Simulation summary

| Formula | System | Functional | Remark | Change in vacuum level on surface modification, aligned to the potential in the slab interior [eV] |
|---|---|---|---|---|
| clean (10-10) surface of GaN following HBr adsorption to a coverage of 9.1 molecules/nm² | 0.99 nm² slab cell | r2SCAN+rVV10 | a rebuilt layer, which a real surface needn't reach | 1.78 |